First-principles data

(102) AgCuZnGeTe4 surface (I-4)
functional: r²SCAN+rVV10
γ_surf: 0.5 J m-2

fluorite-type nickel disilicide
functional: r²SCAN, harmonic
highest phonon frequency calculated with r2SCAN: 423 cm^-1
ω_min at cell-doubling q-points (r2SCAN, negative if imaginary): 108 cm^-1
ω_upper/ω_lower of the lowest phonon gap (r2SCAN, 1 if none): 1
r2SCAN harmonic volumetric specific heat at 298 K: 2.702 MJ/(m³·K)

Sc2TeS2 (Immm)
functional: AMSET without the carriers' screening of phonons (r²SCAN's bands fitted to HSE06's, with spin-orbit coupling)
μn at 600 K from AMSET: 16 cm² V⁻¹ s⁻¹
n-type PF_max at 600 K calculated with AMSET: 12.2 μW/(cm K²)
AMSET-predicted Seebeck coefficient α at 600 K for 10¹⁹ cm⁻³ electron doping: -376 μV K⁻¹
peak n-type ZT at 600 K with an assumed lattice thermal conductivity: 0.40
μe (AMSET, 600 K, second-best axis): 16 cm² V⁻¹ s⁻¹
Fröhlich scattering rate for electrons in the pristine material at 600 K: 161.9 per ps

In2S (indium(I) sulfide) (R-3m)
functional: r²SCAN+rVV10
ρ_calc: 5.89 g/cm³
energy above the convex hull of competing phases: 84 meV per atom
cohesive energy: 3.18 eV per atom
total density of states (TDOS) at EF: 0.29 per eV per atom
experiment: In2S (phase not stated): density = 5.87 g/cm³

BiO2 (bismuth dioxide) (C2/c)
functional: r²SCAN+U+rVV10
rigidity modulus: 52 GPa
Young's modulus of elasticity: 132 GPa

half-Heusler TiPtSn (F-43m)
functional: HSE06
computed band gap Eg: 1.3 eV

Ta2Fe3Be (R-3m)
functional: r²SCAN+DMFT at 600 K with a fixed double counting
DMFT-calculated visible light transmission (VLT) through a 10 nm metal layer: 14 %
PM-phase bandgap Eg in the DMFT calculation of optical spectra: 0.0 eV
DMFT optical conductivity integrated up to 0.5 eV, normalized to the band-structure value: 88 %
α_DMFT(λ = 5000 nm): 31.6 per μm
DMFT reflectance at 5000 nm: 86 %
flat-surface solar absorptivity calculated by DMFT: 34 %

La6WO12 (R-3)
functional: HSE06
computed Eg^dir: 4.60 eV